C15 TaV₂ in No. 227 by HSE06+D3 → spin moment per Ta atom 0.03 μB, spin moment per V atom 0.13 μB
C14 TaFe₂ by PBE+D3 → spin moment per Ta atom 0.08 μB, spin moment per Fe atom 1.13 μB
TaMn₂ in No. 194 by BEEF-vdW → spin moment per Ta atom 0.06 μB, spin moment per Mn atom 1.24 μB